Computed values

compound; symmetry; method; computed bandgap [eV]
NaLi7O4; Imm2; HSE06; 4.58